DFT results

When intact adsorbed PO(OMe)3 on bare Cu(111) surface (adsorbed at a surface density of 1.14 × 10¹⁴ per cm²) is calculated with r²SCAN on r²SCAN+rVV10 geometries, the WF after adsorption is 3.46 eV. When reacted SiMe3F (split into C3H9Si (on Si and Ti) and F (on Ti)) on clean C54-TiSi2(001) (adsorbed at a surface density of 0.64 × 10¹⁴ per cm²) is calculated with r²SCAN on r²SCAN+rVV10 geometries (remark: the thin slab distorts; the surface is metastable, as it has a lower form; other products may be lower), the WF after adsorption is 3.70 eV. We ran r²SCAN on r²SCAN+rVV10 geometries on reacted GaCl3 (split into Cl2Ga (on Ta) and Cl (on Ta)) on bare cubic TaN(100), distorted (coverage 0.65 per nm²) (remark: the thin slab distorts; the surface is metastable, as it has a lower form; other products may be lower) and found that its WF after adsorption is 3.98 eV. When reacted SnCl4 (split into Sn (on Co) and 4 × Cl (on Co)) on bare Co(0001) (coverage 1.19 per nm²) is calculated with r²SCAN on r²SCAN+rVV10 geometries (remark: other products may be lower), the WF after adsorption is 4.84 eV.